Simulation summary

When intact adsorbed SiMe3(NMe2) on OH-terminated amorphous SiO₂ (4.1 OH nm⁻²) (coverage 0.69 per nm²) is calculated with r2SCAN on r2SCAN+rVV10 geometries (remark: one small patch, and a learned potential made the glass; the surface is metastable, as it has a lower form), the vacuum level with the adsorbate relative to that of the adsorbate-free surface is -0.49 eV.
We ran r2SCAN on r2SCAN+rVV10 geometries on intact adsorbed pyrrole on hydroxylated m-HfO₂(1̄11) slab with 2.3 singly coordinated and 2.3 bridge-bonded OH groups per nm² of surface (coverage 0.76 per nm²) and found that its vacuum level with the adsorbate relative to that of the adsorbate-free surface is -0.18 eV.
We ran r2SCAN on r2SCAN+rVV10 geometries on intact adsorbed AlHMe2 on OH-terminated amorphous Al₂O₃ (7.2 OH nm⁻²) (coverage 0.90 per nm²) (remark: one small patch, and a learned potential made the glass; the surface is metastable, as it has a lower form; a bond of the surface opens) and found that its vacuum level with the adsorbate relative to that of the adsorbate-free surface is 0.11 eV.
When reacted Hf(OMe)4 (turned into C4H12Cl2HfO4 (with Cl2 from the slab, on Si)) on chlorine-passivated Si(100)-2×1 surface with a single Cl on every dimer atom (coverage 0.85 per nm²) is calculated with r2SCAN on r2SCAN+rVV10 geometries (remark: other products may be lower), the vacuum level with the adsorbate relative to that of the adsorbate-free surface is -0.55 eV.